DFT results

TeCl3 (space group Cm, No. 8); MACE-MPA-0+D3(BJ) (machine-learned potential); lowest zone-center optical phonon frequency (negative if imaginary): -30.26 cm⁻¹
Sn4S7Se (space group Cm, No. 8); r²SCAN+D3(BJ); lowest zone-center optical phonon frequency (negative if imaginary): 24.68 cm⁻¹